DFT results

1. WReFe2Pt4 in P4/mmm: DFT (r2SCAN) bulk modulus 272 GPa
2. B10 H8 Mg1 in C2/c: DFT (r2SCAN) bulk modulus 23 GPa
3. Al1 As3 Ca3 in Cmce: DFT (r2SCAN) bulk modulus 52 GPa
4. calcium nitride in C2/m: DFT (r2SCAN) bulk modulus 59 GPa
5. Cs2NiO3 in Pbcm: DFT (r2SCAN) bulk modulus 10 GPa
6. Fe1 In6 Rh1 in Pmn2_1: DFT (r2SCAN) bulk modulus 74 GPa
7. BaSb2O6 in P-31m: r2SCAN+rVV10 bulk modulus 100 GPa
8. Co2 Ga4 Ni1 in I4/mmm: DFT (r2SCAN) bulk modulus 154 GPa